Computed values

AgFeAs (P4/nmm); PBE; C44 24.36 GPa; Poisson's ratio ν_H in the Hill approximation 0.352; longitudinal sound speed in the polycrystalline material 4.444 km s⁻¹; polycrystalline transverse sound velocity 2.124 km s⁻¹; Debye temperature Θ_D from the average sound velocity 283.3 K